First-principles data

At the r2SCAN level, VSn₃O₈ (space group #71) (remark: doubtful: the cell and its end members may not have kept one structure) shows an energy of mixing from SnO2 and VO2 in the P42/mnm structure of 29.64 meV/atom.